Computed values

- monoclinic Ni6Pt2CoCu5 (Cm): r2SCAN (remark: doubtful: the cell and its end members may not have kept one structure) enthalpy of mixing ΔH_mix from the Cm end members Cu5Co3Ni6 and Cu5Pt3Ni6 9.808 meV/atom